Computed values

Q: What does DFT (PBEsol) give for AlB2-type niobium diboride [P6/mmm, hexagonal]?
A: The reflectance (589 nm) is 69.06 %, the refractive index at a wavelength of 589 nm is 2.024, the Im(ñ) at 589 nm is 4.126, the refractive index at a wavelength of 193 nm is 2.457 and the Im(ñ) at 193 nm is 2.046.